Calculated properties

Q: What does rev-vdW-DF2//r²SCAN+rVV10 give for the reaction Co(iPr-amd)2 → C16H33CoN4* + H* (by C-H scission, with the H going to the surface's N; Co(iPr-amd)2 = bis(N,N'-diisopropylacetamidinato)cobalt) on clean (100)-oriented TiN surface (surface cell area 1.78 nm²) (remark: not checked against measurements)?
A: The reaction energy (from the separated reactants to the adsorbed products) is -1.78 eV.

Task: estimate the transition-state theory on r²SCAN+rVV10 result for bis(ethylcyclopentadienyl)ruthenium adsorbed on a full inhibitor layer of p-toluidine (bound by toluidine → C7H8N* + ½ H2; 4.0 per nm²), less one molecule per cell, on pristine Cu(111) (1.48 nm² periodic slab, gas held at 10 Pa) (remark: not checked against measurements; with estimated vibrations).
Answer: log10 of the equilibrium fractional coverage by the intact molecule, ignoring reactions (250 °C) -7.3